Computed values

Pt₉MnNb₂ [P4/mmm] | PBEsol+DMFT | max. long-lived d moment (PM state): 4.120 μB | max. instantaneous d moment: 4.199 μB
Mg₂AsN₃ [Cmc2₁], +2.25% shear strain between [100] and [001] | r2SCAN | strong-absorption onset (α = 10 μm⁻¹): 4.600 eV | reflectance at 589 nm: 13.90 % | refractive index at 589 nm: 2.189 | k (589 nm): 0.000 | refractive index at 193 nm: 2.593 | k (193 nm): 0.859
Ni₃Pt₃FeMn [C2/m] | PBEsol | formation energy: -0.20 eV/atom
C₄Br₄S₃ [P1̄] | r2SCAN+D3(BJ) | effective mass of electrons: 1.49 m₀